Simulation summary

Crystal  Symmetry  Method  Result
BaS$_2$O$_7$  P2/c, no. 13  DFT-HSE06  formation energy per atom -1.86 eV per atom
Ca$_2$Fe$_2$O$_5$  Pmc2$_1$, no. 26  r2SCAN+U+rVV10  energy relative to the most stable decomposition products 17 meV per atom